We ran r2SCAN ΔSCF on r2SCAN+rVV10 geometries on a surface Ni atom (bonded to 6 Si, and to N of the adsorbate; 1.7 Å below the adsorbate-free surface's top heavy atom) beside adsorbed atomic N on bare NiSi(010), in the setting Pnma, whose b is the shortest axis (coverage 0.89 per nm²) (remark: its lab check passed, but had no case like this; the thin slab distorts; the surface is metastable, as it has a lower form; its calibration, in a metal, may not carry over) and found that its core-level Ni 2p3/2 binding energy (from the Fermi level, calibrated to one measured line) is 853.31 eV.
When a surface Ni atom (bonded to 6 Al and 4 Ni, and to Ga of the adsorbate; 0.2 Å below the adsorbate-free surface's top heavy atom; one of 2 alike) beside reacted GaMe3 (split into C2H6Ga (on Ni) and CH3 (on Al and Ni)) on clean NiAl(110) surface (1.08 nm⁻² coverage) is calculated with PBEsol ΔSCF on r2SCAN+rVV10 geometries (remark: its lab check passed, but had no case like this; other products may be lower), the core-level Ni 2p3/2 binding energy (from the Fermi level, calibrated to one measured line) is 852.81 eV and the core-level Ni 2p3/2 binding-energy shift (relative to the substrate's own line) is -0.06 eV.